## monoclinic HfO2, Sn_Hf–S_O complex, charge +1, spin 1/2, on the O site with 3 Hf at a mean 2.08 Å, about C1 symmetry, nucleus: Sn with 5 O at 2.01 to 2.22 Å and 1 S at 2.33 Å, part of the defect, 2.33 Å from the atom with the most spin
DD-PBE0 on HSE06 geometries results
remark: this charge is never the stable one
∫(ρ↑ − ρ↓) dV over the atom's Voronoi cell: 0.002 electrons

## Si-I, Cr_i–Au_Si complex, charge 0, spin 3/2, about C3v symmetry, nucleus: Si with 4 Si at 2.36 Å, 6.07 Å from the atom with the most spin, mean of 6 alike
PBEsol on HSE06 geometries results
remark: may be spin-contaminated; sensitive to the k-mesh
∫(ρ↑ − ρ↓) dV over the atom's Voronoi cell: -0.014 electrons

## 3C-SiC, Al_Si–Al_Si complex, 3C polytype, charge -1, spin 1/2, about C2v symmetry, nucleus: C with 4 Si at 1.88 to 1.90 Å, 6.17 Å from the atom with the most spin, mean of 2 alike
r²SCAN on HSE06 geometries results
∫(ρ↑ − ρ↓) dV over the atom's Voronoi cell: 0.025 electrons

## B1 MgO, Rh_Mg, charge 0, spin 1/2, about D4h symmetry, nucleus: Rh with 6 O at 2.12 to 2.28 Å, part of the defect and with the most spin
PBEsol on HSE06 geometries results
∫(ρ↑ − ρ↓) dV over the atom's Voronoi cell: 0.721 electrons

## hexagonal La2O3, Zr_La–N_O complex, charge +1, spin 1/2, on the O site with 6 La at a mean 2.73 Å, about C1 symmetry, nucleus: La with 6 O at 2.35 to 2.72 Å and 1 N at 2.76 Å, 2.76 Å from the atom with the most spin
r²SCAN on HSE06 geometries results
remark: this charge is never the stable one
∫(ρ↑ − ρ↓) dV over the atom's Voronoi cell: -0.003 electrons

## antiferrodistortive SrTiO3, Os_Ti, charge +3, spin 1/2, about C1 symmetry, nucleus: Os with 6 O at 1.82 to 1.89 Å, part of the defect and with the most spin
r²SCAN on HSE06 geometries results
remark: some of the distortion may be the host's own
∫(ρ↑ − ρ↓) dV over the atom's Voronoi cell: 0.562 electrons

## ordered Hf0.5Zr0.5O2 (#7), W_Hf–La_Hf complex, polar orthorhombic phase, Hf and Zr in alternate (001) planes, charge -2, spin 3/2, about C1 symmetry, nucleus: Hf with 7 O at 2.03 to 2.28 Å, 3.78 Å from the atom with the most spin
r²SCAN on HSE06 geometries results
∫(ρ↑ − ρ↓) dV over the atom's Voronoi cell: 0.010 electrons

## α-Al2O3, Y_Al–Ge_Al complex, charge 0, spin 1/2, about C3 symmetry, nucleus: Y with 6 O at 2.07 to 2.27 Å, part of the defect, 2.98 Å from the atom with the most spin
hybrid DFT (HSE06) results
remark: this charge is never the stable one
∫(ρ↑ − ρ↓) dV over the atom's Voronoi cell: -0.001 electrons
p-projected spin magnetization within the atom's PAW sphere: -0.001 electrons
d-projected spin magnetization within the atom's PAW sphere: -0.002 electrons

## monoclinic ZrO2, Ta_Zr–Al_Zr complex, charge +1, spin 1/2, about C1 symmetry, nucleus: Al with 6 O at 1.85 to 2.07 Å, part of the defect, 2.07 Å from the atom with the most spin
PBEsol on HSE06 geometries results
remark: a lower, rearranged state exists
∫(ρ↑ − ρ↓) dV over the atom's Voronoi cell: -0.007 electrons

## zinc blende GaAs, Ti_i, charge +1, spin 3/2, about Td symmetry, nucleus: Ga with 4 As at 2.45 to 2.46 Å, 4.71 Å from the atom with the most spin, mean of 12 alike
DD-PBE0 on HSE06 geometries results
∫(ρ↑ − ρ↓) dV over the atom's Voronoi cell: 0.008 electrons

## h-BN, V_B–Si_B complex, at the measured lattice, charge -1, spin 1/2, about C1 symmetry, nucleus: Si with 4 N at 1.64 to 1.92 Å, part of the defect, 4.01 Å from the atom with the most spin
r²SCAN on HSE06 geometries results
∫(ρ↑ − ρ↓) dV over the atom's Voronoi cell: 0.002 electrons

## rutile SnO2, Ni_Sn, charge -2, spin 1, about D2h symmetry, nucleus: Sn with 6 O at 1.99 to 2.09 Å, 3.67 Å from the atom with the most spin, mean of 4 alike
DD-PBE0 on HSE06 geometries results
∫(ρ↑ − ρ↓) dV over the atom's Voronoi cell: 0.002 electrons

## cubic Y2O3 (#206), Cl_O, charge -1, spin 1, about C1 symmetry, nucleus: Y with 6 O at 2.23 to 2.37 Å, 3.53 Å from the atom with the most spin, mean of 2 alike
DD-PBE0 on HSE06 geometries results
∫(ρ↑ − ρ↓) dV over the atom's Voronoi cell: 0.141 electrons

## monoclinic Ga2O3, Zn_Ga–In_Ga complex, charge 0, spin 1/2, on the Ga site with 4 O at a mean 1.84 Å and the Ga site with 6 O at a mean 2.00 Å, about Cs symmetry, nucleus: Ga with 6 O at 1.88 to 2.10 Å, 4.35 Å from the atom with the most spin, mean of 2 alike
DD-PBE0 on HSE06 geometries results
∫(ρ↑ − ρ↓) dV over the atom's Voronoi cell: 0.000 electrons

## diamond-cubic Ge (#227), V_Ge–Sb_Ge complex, at the measured lattice, charge 0, spin 1/2, about Cs symmetry, nucleus: Ge with 4 Ge at 2.45 to 2.46 Å, 4.09 Å from the atom with the most spin, mean of 2 alike
PBEsol on HSE06 geometries results
remark: another electronic state than HSE06's
∫(ρ↑ − ρ↓) dV over the atom's Voronoi cell: 0.004 electrons

## zinc-blende GaP (F-43m), Ta on Ga's site, charge 0, spin 1, about Td symmetry, nucleus: Ta with 4 P at 2.42 to 2.43 Å, part of the defect and with the most spin
r²SCAN on HSE06 geometries results
∫(ρ↑ − ρ↓) dV over the atom's Voronoi cell: 1.321 electrons